Compound  System  Method  r(Cl–Si) of the bond to the substrate prior to the kick [angstrom]  net atomic charge from Bader analysis of the Cl atom about to be kicked [e]
initially clean Si(100)-p(2×2) (asymmetric dimers) with 6.8 HCl/nm² added  recoil ejection of Cl from the surface, PKA: outermost Cl with 1 Cl–Si bond to the surface, direction: outward normal, cell: 1.18 nm², temperature: 0 K  r2SCAN meta-GGA  2.04  -0.73